{"formula": "a-InGaZnO4", "case": "Ga atom (bonded to 4 O at 1.80 to 1.89 Å), pristine structure from quench run 6", "xc": "LAK on r2SCAN geometries", "remark": "such values missed their lab check; a learned potential made the glass", "quadrupole coupling C_Q of ⁷¹Ga [MHz]": -18.4}